Computed values

r2SCAN+rVV10 run on ZrO2:La (Pca2₁, 6.25% cation-site substitution, 1.56% of O sites vacant for charge balance), clamped to the polar phase's (111) plane at -2% biaxial strain, in its own lowest orientation, one quasi-random Zr30La2O63 cell finished: effective coordination number of La = 6.9, mean bond length of La = 2.402 Å, effective coordination number of Zr = 6.6, mean bond length of Zr = 2.130 Å, effective coordination number of O = 3.3, mean bond length of O = 2.135 Å